r²SCAN+rVV10 gives the reaction Ru(tmm)(CO)3 → C7H5O3Ru* + H* (by C-H scission; Ru(tmm)(CO)3 = tricarbonyl(trimethylenemethane)ruthenium) at a full inhibitor layer of 3-hexyne (bound by hexyne → C6H9* + ½ H2; 3.2 per nm²) on clean Ru(0001) (supercell area of 1.57 nm²) (remark: not checked against measurements; the inhibitors move aside, over an unknown barrier) a transition-state energy (relative to the separated reactants) of 1.45 eV, an activation barrier (from the adsorbed state) of 1.91 eV, a shift of the transition-state energy by the inhibitor (inhibited less uninhibited surface, each at its best site) of 5.08 eV and a reaction energy (from the separated reactants to the adsorbed products) of 0.57 eV.
r²SCAN+rVV10 predicts that a loss peak (mostly the O-H stretch of OH bonded to Hf and Si) in the infrared difference spectrum (after less before, reacting groups only, field normal to the surface, 20 cm-1 line width) of the step Hf-O-H* + SiCl4 → Hf-O-SiCl3* + HCl (earlier: HfCl4 binds at O-H and loses Cl as HCl, then H2O replaces the grafted group's Cl with OH, releasing HCl (three times)) on α-cristobalite SiO2(101) surface with 4.9 single silanol groups per nm² (simulation cell of 1.6 nm²) (remark: not checked against measurements; the product may have lower forms) has an infrared intensity lost (per cell, as that of one line of the same height) of 10 km/mol.
RPBE on rescaled rev-vdW-DF2 geometries gives substitutional H at the Ni site 1.7 Å below the Ni/Si-terminated NiSi(111) surface (axes b < a < c, H sits at the side of the vacancy, whose formation is included) (remark: the same calculation in rev-vdW-DF2 missed its lab check on pure metals) a substitution energy (H taken from gaseous ½ H2, Ni returned to ferromagnetic solid Ni) of 1.91 eV and a segregation energy (from the like site 4.0 Å deep, negative if this site is favored) of -0.59 eV.
ωB97X-D3(BJ) gives the gas-phase oxidative addition Ir(hfac)(CO) + SiH4 → IrH(SiH3)(hfac)(CO) (hfac: hexafluoroacetylacetonate) a Si-H distance (broken bond, in the product) of 2.39 Å, a Si-H Mayer bond order (broken bond, in the product) of 0.12, a Ir-Si distance (new bond in the product) of 2.30 Å, a Ir-Si Mayer bond order (new bond in the product) of 1.08, a Ir-H distance (new bond in the product) of 1.57 Å and a Ir-H Mayer bond order (new bond in the product) of 0.85.